crystal; symmetry; functional; 11 component of the elastic stiffness tensor in Voigt notation [GPa]; 12 component of the elastic stiffness tensor in Voigt notation [GPa]; 13 component of the elastic stiffness tensor in Voigt notation [GPa]; 22 component of the elastic stiffness tensor in Voigt notation [GPa]; 23 component of the elastic stiffness tensor in Voigt notation [GPa]; 33 component of the elastic stiffness tensor in Voigt notation [GPa]
KSr4(BO3)3; Ama2; r2SCAN meta-GGA; 166; 51.1; 51.4; 124; 54.5; 162